{"compound": "(2×2) phase of fcc-site O on Ir(111) at 1/4 ML coverage", "system": "Cl atom (bonded to Ir of the surface) of reacted SiH2Cl2 (split into ClHSi (on Ir and O), OH (with O from the slab, with no bond to the surface) and Cl (on Ir)), surface coverage 0.98 nm⁻²", "method": "PBEsol ΔSCF on r²SCAN+rVV10 geometries", "remark": "its lab check passed, but had no case like this; other products may be lower", "Cl 2p3/2 core-electron binding energy (CEBE) from E_F on a scale anchored to one measured line [eV]": 197.34}
{"compound": "(NH₂ + H)/Si(100)-(2×1) (one pair per dimer, all NH₂ on one side of the row)", "system": "Cl atom (bonded to Hf; one of 4 alike) of intact adsorbed HfCl4, surface coverage 0.85 nm⁻²", "method": "PBEsol ΔSCF on r²SCAN+rVV10 geometries", "remark": "its lab check passed, but had no case like this", "Cl 2p3/2 binding energy (referenced to the vacuum level of the adsorbate-free surface, calibrated to one measured line) [eV]": 202.73}
{"compound": "amorphous SiO₂ with a surface OH density of 4.1 nm⁻²", "system": "Cl atom (bonded to Al; accepting an H bond from O; one of 2 alike) of intact adsorbed AlMeCl2, surface coverage 0.69 nm⁻²", "method": "r²SCAN ΔSCF on r²SCAN+rVV10 geometries", "remark": "its lab check passed, but had no case like this; one small patch, and a learned potential made the glass; the surface is metastable, as it has a lower form", "Cl 2p3/2 binding energy (referenced to the vacuum level of the adsorbate-free surface, calibrated to one measured line) [eV]": 204.83}
{"compound": "bare Ru(0001) surface", "system": "Cl atom (in Cl3Hf; bonded to Hf) of the adsorbed product of the step HfCl4 → HfCl3* + Cl*, surface coverage 0.99 nm⁻²", "method": "RPBE ΔSCF on r²SCAN+rVV10 geometries", "remark": "its lab check passed, but had no case like this; the product may have lower forms", "Cl 2p3/2 core-electron binding energy (CEBE) from E_F on a scale anchored to one measured line [eV]": 198.75}
{"compound": "pristine (0001) facet of α-phase Al₂O₃", "system": "Cl atom (in Cl4Mo; bonded to Mo; one of 2 alike) of the adsorbed product of the step MoCl5 → MoCl4* + Cl*, surface coverage 0.73 nm⁻²", "method": "HSE06 ΔSCF on r²SCAN+rVV10 geometries", "remark": "its lab check passed, but had no case like this; the product may have lower forms", "Cl 2p3/2 binding energy (referenced to the vacuum level of the adsorbate-free surface, calibrated to one measured line) [eV]": 203.27}
{"compound": "bare Mo(110)", "system": "Cl atom (bonded to Si, and to Mo of the surface; one of 3 alike) of intact adsorbed SiCl4, coverage 0.89 per nm²", "method": "RPBE ΔSCF on r²SCAN+rVV10 geometries", "remark": "its lab check passed, but had no case like this; at best metastable, as a reacted form is lower", "Cl 2p3/2 core-electron binding energy (CEBE) from E_F on a scale anchored to one measured line [eV]": 200.71}